compound  symmetry  theory  computed excess of the least direct gap over the band gap, by the optimally tuned hybrid [eV]
pyrite-type magnesium ditelluride  Pa-3  an optimally tuned hybrid (PBE-based, with a spin-orbit correction)  0.00